DFT results

When the reaction O-H* + WF6 → O-WF5* + HF (first ligand exchange) on α-quartz SiO2(0001) with 9.7 geminal silanols per nm² (periodic cell with a 1.44 nm² cross section) is calculated with HSE06-D3(BJ)//r2SCAN+rVV10 (remark: r2SCAN+rVV10 missed its lab check on barriers; a lower path may exist), the reaction barrier with respect to the adsorbed initial state is 0.90 eV, the transition-state energy relative to the separated reactants is 0.57 eV, the reverse barrier, transition-state energy minus that of an intermediate is 0.35 eV and the effective barrier with desorption included (largest climb from any state to a later one along the reaction path) is 0.90 eV. When the reaction SiH2Cl2(g) → SiH2Cl* + Cl* (dissociative adsorption) at two neighbouring rebonded atoms at a step's foot (bare Si and bare Si) on otherwise hydrogen-terminated Si(001) 2x1 surface with rebonded SB-type steps (4.73 nm² slab cell) is calculated with r2SCAN+rVV10 (remark: this method missed its lab check on barriers; a lower path may exist), the energy barrier measured from the adsorbed state is 0.14 eV, the transition-state energy relative to the separated reactants is -0.21 eV, the activation energy for the back reaction is 2.33 eV and the energetic span δE, max(E_j − E_i) with state j after state i is 0.14 eV. We ran RPBE//r2SCAN+rVV10 on the reaction Zr(NMe2)4 → Zr(NMe2)3* + NMe2* (dissociative adsorption) on bare Ge(100), with buckled dimers (p(2×2)) (1.28 nm² cell) (remark: r2SCAN+rVV10 missed its lab check on barriers; crowded by its periodic images; the saddle may be that of another motion) and found that its energy barrier measured from the adsorbed state is 0.52 eV, its transition-state energy relative to the separated reactants is 0.36 eV and its activation energy for the back reaction is 0.03 eV. When the reaction N-SiH2Me* + NH3 → N-SiHMe(NH2)* + H2 (co-reactant's ligand exchange; following N-H* + SiH3Me → N-SiH2Me* + H2; the grafted Si is bonded to one NH of the surface) on β-Si3N4(0001) functionalized with 6.0 NH2 and 6.0 NH per square nanometer (periodic cell with a 1.50 nm² cross section) is calculated with HSE06-D3(BJ)//r2SCAN+rVV10 with a ωB97M-V cluster correction (remark: r2SCAN+rVV10 missed its lab check on barriers), the reaction barrier with respect to the adsorbed initial state is 1.69 eV, the transition-state energy relative to the separated reactants is 1.39 eV, the reverse activation barrier E_a,r with respect to the adsorbed products is 1.89 eV and the effective barrier with desorption included (largest climb from any state to a later one along the reaction path) is 1.69 eV. We ran rev-vdW-DF2//r2SCAN+rVV10 on the reaction O-H* + O-Zr(NEt2)3* → (O)2Zr(NEt2)2* + HNEt2 (later ligand exchange; following O-H* + Zr(NEt2)4 → O-Zr(NEt2)3* + HNEt2; the grafted Zr is bonded to two O of the surface) on hydroxylated monoclinic ZrO2(-111) surface bearing 4.5 bridging OH per nm² (periodic cell with a 1.33 nm² cross section) (remark: r2SCAN+rVV10 missed its lab check on barriers) and found that its activation energy E_a is 0.97 eV and its reverse activation barrier E_a,r with respect to the adsorbed products is 0.38 eV. We ran rev-vdW-DF2 on r2SCAN+rVV10 geometries on the reaction Se-Se + CH3OH → Se-OCH3 + H-Se of one molecule with one Se-Se bond in GeSe2 in non-crystalline form (at one typical 2.34 Å bond, attacked Se bonded to 1 Se and 1 Ge, leaving Se bonded to 1 Se and 1 Ge at 98° to the bond) (remark: barely checked against measurements; a learned potential made the glass; other bonds change too; probably about 0.2 eV too low, to judge by coupled cluster on molecules) and found that its activation energy relative to the molecule's lowest-energy state next to the bond is 2.12 eV.